- amorphous HfO2 with 6.7 OH per nm², reaction O-[C3H9Si]* + ZrCp(NMe2)3 → O-Zr(C5H5)(NMe2)2* + [C3H9Si]NMe2 (ZrCp(NMe2)3 = (cyclopentadienyl)tris(dimethylamido)zirconium) at a full inhibitor layer of (dimethylamino)trimethylsilane (bound by SiMe3(NMe2) + H* → SiC3H9* + C2H7N; 2.5 per nm²), less one molecule per cell,, 1.19 nm² cell, gas at 10 Pa: transition-state theory on r2SCAN+rVV10 (remark: not checked against measurements; from a constrained structure, not a true saddle; one patch of a glass that a learned potential made; with estimated vibrations) log10(net TOF / s⁻¹) at 150 °C, without competing reactions -13.8, log10(net TOF / s⁻¹) at 250 °C, without competing reactions -12.3, log10(net TOF / s⁻¹) at 350 °C, without competing reactions -11.3